When fluorite-type SiO₂ in Fm-3m is calculated with DFT-LDA (remark: doubtful: it includes the strain energy of another functional's geometry), the total energy with respect to the C2221 structure is 1090 meV atom⁻¹.
We ran rSCAN on rutile SnO2 in P42/mnm (remark: doubtful: it includes the strain energy of another functional's geometry) and found that its total energy with respect to the C2221 structure is -494.5 meV atom⁻¹.
We ran rigid-ion Morse (force field) on tetragonal BaTiO₃ in P4mm (remark: doubtful) and found that its total energy with respect to the C2221 structure is -29.95 meV atom⁻¹.
We ran SevenNet-0+D3(BJ) (machine-learned potential) on beta-quartz GeO2 in P6222 and found that its total energy with respect to the C2221 structure is 29.01 meV atom⁻¹.